## aqueous hydrolytic cleavage of the Si–Si bond of SiH3–SiH3 by water, a molecular cluster model of silicon, no additional explicit waters, 1 M etchant, direct pathway without adduct formation
ωB97M-V/C-PCM//B3LYP-D4 results
remark: this method missed its lab check; the change with temperature is unreliable
log10 k (Eyring, per bond, k in s⁻¹, 80 °C, pure water): -14.0
log10 k (Eyring, per bond, k in s⁻¹, 160 °C, pure water): -9.8

## the aqueous cleavage of the Si-O bond of Si(OH)3-OSi(CH3)3 (a cluster model of a silylated oxide or low-k film) by HF with H3O⁺, 3 further explicit waters, etchant at 1 mol/L, its parts already together, associative path
LC-ωPBE-D3(BJ)/SMD//B3LYP-D4 results
remark: this method missed its lab check; the change with temperature is unreliable
log10(k_Eyring/s⁻¹) per bond at 80 °C with 1 mol/L pre-associated etchant: 1.0